Crystal & Space group & System & Theory & Remark & Energy of substitution [eV] \\
\hline
LiZn$_{2}$GaS$_{4}$ & I$\bar{4}$2m, #121 & Al substituting for Zn, site fraction 1/8 & PBEsol & - & 1.06 \\
GaAl$_{2}$PSb$_{2}$ & Cm, #8 & Te substituting for P, site fraction 1/6 & r2SCAN & doubtful & 1.24 \\
GaGeSb & P$\bar{3}$m1, #164 & As substituting for Ge, site fraction 1/8 & r2SCAN & - & 0.43 \\
Mn$_{2}$FeTaO$_{6}$ & R3, #146 & Cr substituting for Mn (site 1 of 2), site fraction 1/8 & r²SCAN+rVV10 & doubtful: it includes the strain energy of another functional's geometry & -0.20 \\
CsYZnSe$_{3}$ & Cmcm, #63 & Bi substituting for Se (4-fold site), site fraction 1/18 & r2SCAN & doubtful & 3.49 \\
CuO & P42/mmc & Ge substituting for O, 1 in 16 & r²SCAN+rVV10 & - & 3.11 \\
UNi$_{4}$Zn & F$\bar{4}$3m, #216 & Ga substituting for Zn, site fraction 1/4 & HSE06 & - & -0.36 \\
Nb6NiAu & Pm-3 & Pt substituting for Ni, 1 in 4 & HSE06 & - & -2.07 \\